Cd3ZnSe4 (C2/m, #12); DFT (r2SCAN); average Se-site bond length (6 nearest neighbors): 2.815 angstrom
PbCdSn2Se4 (P2/m); DFT (r2SCAN); average Se-site bond length (6 nearest neighbors): 2.994 angstrom
Y3Sc3AsSe5 (Cm, #8); DFT (r2SCAN); average Se-site bond length (6 nearest neighbors): 2.839 angstrom
Pb2SrCaSe4 (P2/m); hybrid DFT (HSE06); average Se-site bond length (6 nearest neighbors): 3.079 angstrom